First-principles data

With PET-OMat-S (machine-learned potential), we obtain for MgZnO2 [Pmn21] a cell volume per atom of 12.3 Å³/atom.
Calculations on thortveitite-type magnesium diarsenate ((001) in-plane biaxial strain of -2%) with PBE0@PBE yield a calculated energy gap of 5.78 eV.
Calculations on SnTiO2Se [Pmm2, No. 25] (at 10 GPa) with rVV10 yield a calculated energy gap of 0.00 eV.
Calculations on SnPtS2Se2 [Pm, No. 6] (at 4 GPa) with PBE+D3(BJ) yield a lowest q = 0 optical phonon frequency ν_opt (minus sign if imaginary) of 96.37 cm-1.
With GGA-PBE, we obtain for Ti6AgAu [I4/mmm, No. 139] an average DOS within approximately ±0.4 eV of the Fermi level of 1.573 states/eV per atom, a spin polarization near the Fermi level of -1.75 % and a largest local magnetic moment (spin contribution) of 0.171 μB.
With GFN1-xTB (tight binding), we obtain for MoSSe [P3m1, No. 156] (remark: doubtful: it relaxed to a cell whose proportions differ from the given one's by over 8%) a calculated direct gap Eg,dir of 0.408 eV.
With GGA-PBEsol, we obtain for HfCr3N4 [Pm-3m, No. 221] (remark: not the ground state) an average DOS within approximately ±0.2 eV of the Fermi level of 0.471 states/eV per atom, a spin polarization near the Fermi level of 45.54 %, a polycrystalline shear modulus in the Voigt-Reuss-Hill approximation of 170.4 GPa, a VRH Young's modulus of 419.2 GPa, an elastic stiffness coefficient c11 of 560.9 GPa and an elastic stiffness coefficient c12 of 107.3 GPa.
With PET-OMat-S (machine-learned potential), we obtain for ZrPtSi2 [Pmn2_1, No. 31] (remark: without LO-TO splitting) a maximum zone-center phonon frequency (no LO-TO splitting) of 354 cm-1.
With GGA-PBEsol, we obtain for NiSbSe4 [P2/m] an a of 5.134 Å, a b lattice parameter of 3.725 Å, a c of 6.514 Å, a mass per unit volume of 6.619 g cm⁻³, a nearest-neighbor distance averaged over all atoms of 2.490 Å and a lattice parameter β (conventional cell) of 91.48 deg.
With GGA-PBE, we obtain for fluorite-type silicon dioxide (remark: doubtful: it includes the strain energy of another functional's geometry) a ΔE relative to C2221 of 1221 meV atom⁻¹.
With r²SCAN+D3(BJ)-ATM, we obtain for ErPt2Si2 [I4/mmm, No. 139] an average DOS within approximately ±0.2 eV of the Fermi level of 0.861 states/eV per atom, a spin polarization near the Fermi level of -33.43 % and a largest local magnetic moment (spin contribution) of 2.847 μB. Experimentally, ErPt2Si2 (CuBe2Ge2 type, P4/nmm) has an ordered moment of 8.25 μB (for Er, Mössbauer spectroscopy).
Calculations on Sr2AsH [P4/mmm, No. 123] with LDA yield a cell volume per atom of 24.9 Å³/atom.
Calculations on WSeO6 [Pmma, No. 51] with GGA-PBEsol (remark: doubtful: it includes the strain energy of another functional's geometry) yield a formation enthalpy of -1.08 eV/atom.
Calculations on a 2D sheet of SnGe3S2Se2 with HSE06 yield a calculated direct gap Eg,dir of 1.852 eV.
Calculations on CuZnS2 [P-4m2, No. 115] with LDA yield a formation enthalpy of -0.59 eV/atom.
With LAK, we obtain for Sr2TiZrO6 [Fm-3m, No. 225] a calculated direct gap Eg,dir of 3.126 eV.